Simulation summary

AgSc2KS4 in P2/m was studied in DFT (PBEsol), where its V/N equals 20.5 Å³ per atom.

NiFeGeSi in P2_1 was studied in PET-OMat-S (machine-learned potential), where its V/N equals 11.9 Å³ per atom.